First-principles data

1. Au1 In4 Rh1, (101) thin film, ~7 Å thick ({111} of the parent cubic lattice): PBEsol lattice parameter a 4.497 Å, length of lattice vector b 7.901 Å, mean nearest-neighbour distance 2.711 Å, out-of-plane distance between the outermost atoms 5.643 Å
2. D019 Ti3Sn [P63/mmc], Pb substituting for Sn, 25% Pb: r2SCAN lattice parameter a 5.903 Å, lattice constant c 4.763 Å, average bond length at the dopant site (12 nearest neighbors) 2.959 Å, relative variation of the volume per atom 0.761 %
3. γ′-TiCo3, point defect Ni_Co, 1 of 24 replaced: PBEsol lattice parameter a 3.529 Å, average bond length at the dopant site (12 nearest neighbors) 2.503 Å, relative variation of the volume per atom 0.083 %
4. Mn1 Sb4 Se7 [C2/m], point defect As_Se (next to 1 Mn and 3 Sb), 1 of 21 replaced: PBEsol (remark: not the ground state) lattice parameter a 13.15 Å, length of lattice vector b 3.965 Å, lattice constant c 12.05 Å, average bond length at the dopant site (4 nearest neighbors) 2.659 Å, relative variation of the volume per atom -0.165 %
5. Pb7Se4Te3 [Cm], P substituting for Se (site 2 of 4), 1 in 12: PBEsol lattice parameter a 7.573 Å, length of lattice vector b 4.397 Å, lattice constant c 25.48 Å, average bond length at the dopant site (6 nearest neighbors) 2.906 Å, relative variation of the volume per atom -0.979 %
6. Po3 Rb2 [Cc], point defect Ba_Rb (site 2 of 2), 1 of 12 replaced: r2SCAN lattice parameter a 8.865 Å, length of lattice vector b 11.58 Å, lattice constant c 8.556 Å, average bond length at the dopant site (9 nearest neighbors) 3.796 Å, relative variation of the volume per atom -1.445 %
7. B-Nb2O5 [C2/c], Al substituting for Nb, 1 in 8: HSE06 lattice parameter a 12.67 Å, length of lattice vector b 4.886 Å, lattice constant c 5.544 Å, average bond length at the dopant site (6 nearest neighbors) 1.915 Å, relative variation of the volume per atom -0.967 %
8. Mo4 Ta3 W2 [P-3m1]: r2SCAN lattice parameter a 4.517 Å, lattice constant c 8.321 Å